Calculated properties

Q: What does PBEsol give for cubic SrSnO3 (Pm-3m) (+3% biaxial strain in the (111) plane, other dimensions held)?
A: The strain energy is 25.26 meV atom⁻¹ and the average in-plane stress (σxx + σyy)/2 (tensile > 0) is 9.667 GPa.